According to MACE-MPA-0 (machine-learned potential), Cu₂SSe (#187) has a lowest optical phonon at the zone centre (negative if imaginary) of -71.79 cm⁻¹. According to DFT-PBEsol, GaInN₈Sc₂Y₄ (#8) (-1.2% biaxial strain in the (001) plane) has a longest distance from Ga to its first shell of neighbours of 2.254 Å and a strain normal to the (001) plane of 0.722 %. At the DFT (LDA) level, Hf2ZrCN2 (Imm2) (+1% biaxial strain in the (001) plane) shows a lattice constant a of 3.234 Å, a lattice constant b of 4.565 Å, a lattice constant c of 9.560 Å, a density of 11.49 g/cm³, a mean distance to the nearest neighbour of 2.249 Å and a shortest distance from Zr to its first shell of neighbours of 2.280 Å. At the DFT-PBEsol level, BGaN₄Sc₂ (#156) shows a volume of 11.4 Å³/atom.